First-principles data

SevenNet-l3i5 (machine-learned potential) run on In3Sc2Au2Zn (space group P-4m2) finished: C44 = 4.46 GPa, ν_VRH = 0.444, polycrystalline longitudinal sound velocity = 3.099 km/s, v_t (polycrystal) = 0.982 km/s, Debye temperature derived from elastic moduli = 122.5 K
PET-OMAD-S+D3(BJ) (machine-learned potential) run on GaAsS4 (space group #82) (remark: doubtful: it relaxed to a cell whose proportions differ from the given one's by over 8%) finished: C44 = 33.79 GPa, ν_VRH = 0.224, polycrystalline longitudinal sound velocity = 4.042 km/s, v_t (polycrystal) = 2.410 km/s, Debye temperature derived from elastic moduli = 287.4 K
PET-OMat-S (machine-learned potential) run on BaPtZn (space group #194) finished: C44 = 19.34 GPa, ν_VRH = 0.360, polycrystalline longitudinal sound velocity = 2.936 km/s, v_t (polycrystal) = 1.372 km/s, Debye temperature derived from elastic moduli = 153.4 K
PET-OMAD-S+D3(BJ) (machine-learned potential) run on GeGaAsSe (space group #156) finished: C44 = 23.55 GPa, ν_VRH = 0.230
PET-MAD-S 1.6 (machine-learned potential) run on Ta4Pd (space group I4/mmm) finished: C44 = 78.53 GPa, ν_VRH = 0.367, polycrystalline longitudinal sound velocity = 3.882 km/s, v_t (polycrystal) = 1.779 km/s, Debye temperature derived from elastic moduli = 230.6 K
PBEsol run on In4GeSb2Se (space group I-42m) finished: C44 = 26.04 GPa, ν_VRH = 0.304, polycrystalline longitudinal sound velocity = 3.563 km/s, v_t (polycrystal) = 1.892 km/s, Debye temperature derived from elastic moduli = 198.3 K
PET-OMat-S (machine-learned potential) run on Cu3PtNi2 (space group #156) finished: C44 = 54.30 GPa, ν_VRH = 0.324, polycrystalline longitudinal sound velocity = 4.883 km/s, v_t (polycrystal) = 2.490 km/s, Debye temperature derived from elastic moduli = 359.7 K
MACE-MPA-0+D3(BJ) (machine-learned potential) run on BaCdO2 (space group #152) finished: C44 = 12.76 GPa, max. Γ phonon freq. (computed cell) = 516.6 cm^-1, ν_VRH = 0.425, polycrystalline longitudinal sound velocity = 3.860 km/s, v_t (polycrystal) = 1.394 km/s, Debye temperature derived from elastic moduli = 173.4 K
PET-OMat-S (machine-learned potential) run on In4GaAsBi4 (space group #160) finished: C44 = 12.53 GPa, ν_VRH = 0.313, polycrystalline longitudinal sound velocity = 2.837 km/s, v_t (polycrystal) = 1.481 km/s, Debye temperature derived from elastic moduli = 148.2 K
MACE-MPA-0 (machine-learned potential) run on Ti3Rh3Ni2B (space group #189) finished: C44 = 64.94 GPa, max. Γ phonon freq. (computed cell) = 494.3 cm^-1, ν_VRH = 0.337, polycrystalline longitudinal sound velocity = 5.962 km/s, v_t (polycrystal) = 2.959 km/s, Debye temperature derived from elastic moduli = 421.7 K
PET-OMAD-S (machine-learned potential) run on MgY2ScN (space group #123) finished: C44 = 66.66 GPa, ν_VRH = 0.219, polycrystalline longitudinal sound velocity = 6.093 km/s, v_t (polycrystal) = 3.656 km/s, Debye temperature derived from elastic moduli = 438.5 K
MACE-MPA-0 (machine-learned potential) run on ScAgPdIn (space group #216) finished: C44 = 54.94 GPa, ν_VRH = 0.363
PBEsol run on AgIn2AsS2 (space group #119) finished: C44 = 23.50 GPa, ν_VRH = 0.359, polycrystalline longitudinal sound velocity = 4.031 km/s, v_t (polycrystal) = 1.892 km/s, Debye temperature derived from elastic moduli = 216.0 K
PET-OMAD-S (machine-learned potential) run on ordered Mo0.375W0.625 (space group #119) finished: C44 = 105.2 GPa, ν_VRH = 0.329, polycrystalline longitudinal sound velocity = 5.159 km/s, v_t (polycrystal) = 2.605 km/s, Debye temperature derived from elastic moduli = 348.2 K
PBEsol run on K2MgPbTe4 (space group #121) finished: C44 = 6.48 GPa, ν_VRH = 0.289, polycrystalline longitudinal sound velocity = 2.488 km/s, v_t (polycrystal) = 1.356 km/s, Debye temperature derived from elastic moduli = 140.2 K
MACE-MPA-0 (machine-learned potential) run on TaNi2Si2 (space group #139) finished: C44 = 71.45 GPa, ν_VRH = 0.373, polycrystalline longitudinal sound velocity = 4.956 km/s, v_t (polycrystal) = 2.229 km/s, Debye temperature derived from elastic moduli = 320.4 K
rVV10 run on HfPd2In (space group #225) finished: C44 = 65.29 GPa, ν_VRH = 0.383
MACE-MPA-0 (machine-learned potential) run on Mg3Ag2In (space group #123) finished: C44 = 29.34 GPa, ν_VRH = 0.326, polycrystalline longitudinal sound velocity = 3.628 km/s, v_t (polycrystal) = 1.843 km/s, Debye temperature derived from elastic moduli = 226.4 K
HSE06 run on MgRhCuGa (space group #216) finished: C44 = 76.90 GPa, ν_VRH = 0.375
r2SCAN run on Ba2SbZnN (space group P4/mmm) finished: C44 = 25.00 GPa, ν_VRH = 0.248, polycrystalline longitudinal sound velocity = 3.766 km/s, v_t (polycrystal) = 2.180 km/s, Debye temperature derived from elastic moduli = 235.6 K
MACE-MPA-0 (machine-learned potential) run on Sr2AuCu (space group #160) finished: C44 = 7.33 GPa, ν_VRH = 0.293, polycrystalline longitudinal sound velocity = 2.561 km/s, v_t (polycrystal) = 1.387 km/s, Debye temperature derived from elastic moduli = 141.6 K
PET-OMAD-S+D3(BJ) (machine-learned potential) run on Sc3In3TiSe8 (space group #166) finished: C44 = 34.73 GPa, ν_VRH = 0.217, polycrystalline longitudinal sound velocity = 3.903 km/s, v_t (polycrystal) = 2.346 km/s, Debye temperature derived from elastic moduli = 271.0 K
MACE-MPA-0 (machine-learned potential) run on ScZrNi4Ga2 (space group #187) finished: C44 = 54.87 GPa, ν_VRH = 0.308, polycrystalline longitudinal sound velocity = 5.399 km/s, v_t (polycrystal) = 2.842 km/s, Debye temperature derived from elastic moduli = 386.3 K
PBEsol run on LiBaAlSb2 (space group I-4m2) finished: C44 = 16.92 GPa, ν_VRH = 0.275, polycrystalline longitudinal sound velocity = 3.702 km/s, v_t (polycrystal) = 2.064 km/s, Debye temperature derived from elastic moduli = 227.7 K